Formula	Case	Theory	Remark	Result
amorphous Al₂O₃ with no surface termination	one impact of a neutral 25 eV Ar atom, incidence ⊥ surface, O 0.79 Å off the incident axis at depth 0.6 Å, Al 0.88 Å off it at depth 1.2 Å, slab T = 0 K, depth from the top host atom (+ below, − above)	r2SCAN molecular dynamics	one trajectory, not a mean; a learned potential made the glass	potential energy change at 209 fs 9.55 eV
O/Al(110) at a coverage of 2.2 atoms/nm²	recoil ejection of Al from the surface, surface-normal outward recoil, E_r = 8.335 eV, Al with 6 Al-Al / 2 Al-O bonds to the surface, 1.29 Å below the topmost atom, lateral cell 0.90 nm², 0 K, one trajectory	r2SCAN molecular dynamics	-	potential energy change at 71.41 fs 5.38 eV; potential energy change at 83.03 fs 4.09 eV; potential energy change at 99.32 fs 6.29 eV; potential energy change at 119.92 fs 4.90 eV; potential energy change at 149.8 fs 7.29 eV
a-SiO₂ with F (reconstructed)	one impact of a neutral 50 eV Ar atom, normally incident, offset 0.1 Å from the centre of the widest interatomic gap at the top, straight-line path 1.84 Å from the F 0.5 Å below the top and 1.56 Å from the O 1.2 Å below the top, T_s = 0 K, depth positive into the host from its highest atom, negative above	r2SCAN molecular dynamics	the total energy wasn't well conserved; one trajectory, not a mean; a learned potential made the glass	potential energy change at 61.8 fs 25.63 eV; potential energy change at 180.7 fs 27.41 eV; potential energy change at 335.5 fs 20.06 eV